DFT results

F at the (20-21)[1-210] symmetric tilt grain boundary in hcp Ru, substituting on the most open Ru site, one solute atom per 0.72 nm² / r²SCAN (remark: this method missed its lab check) / segregation energy relative to a substitutional site in bulk Ru (negative = favorable segregation) -1.01 eV